DFT results

| compound | space group | system | theory | remark | result |
|---|---|---|---|---|---|
| Sc3Co2Al4 | No. 174 | in the ferromagnetic phase | r²SCAN | - | volume 16.5 Å³ per atom |
| Zr2Co2GeSb | No. 122 | - | MACE-MPA-0 (machine-learned potential) | - | bulk modulus 150 GPa |
| ScLiAlSn | No. 47 | - | OFR2 | - | volume 18.8 Å³ per atom |
| BaCuZn3 | No. 221 | - | GGA-PBEsol | without LO-TO splitting | highest zone-center phonon 269 cm⁻¹ |
| RuAuNi4Si6 | No. 25 | - | SevenNet-l3i5 (machine-learned potential) | - | bulk modulus 155 GPa |
| MoO2 | No. 225 | - | HSE06 | - | magnetic moment 0.67 μB per atom |
| FePt4AgGa2 | No. 123 | - | r²SCAN | not the ground state | density of states within about 0.2 eV of the Fermi level 0.369 states/eV per atom; spin polarisation near the Fermi level -39.53 %; largest spin moment on one atom 3.283 μB |
| TiRu3 | No. 44 | - | PET-OMat-S (machine-learned potential) | - | lowest optical phonon at the zone centre (negative if imaginary) 90.65 cm⁻¹ |
| Cd2SeTe | - | sheet | GGA-PBEsol | - | mean distance to the nearest neighbour 2.793 Å; height between the outermost atoms 3.486 Å; lattice constant a 3.970 Å; mean distance from the Cd site to its first shell of neighbours 2.815 Å |
| CaGaAsO | No. 186 | sheared by +0.75% between the [0001] and [1-100] axes | LDA | - | electron effective mass 0.12 electron masses |
| RuCu3Al5 | I-4m2 | +1.2% uniaxial strain along [100] | r²SCAN | - | lattice constant c 17.57 Å; density 5.078 g/cm³; mean distance to the nearest neighbour 2.427 Å; shortest distance from Al to its first shell of neighbours 2.403 Å; longest distance from Al to its first shell of neighbours 3.031 Å; mean transverse strain -0.363 % |
| Sn5Ge3O8 | No. 107 | at the lattice parameters of Pb5Ge3O8 | r²SCAN | - | hole mass (harmonic mean over directions) 1.287 m_e; median energy of the optical transitions 5.016 eV |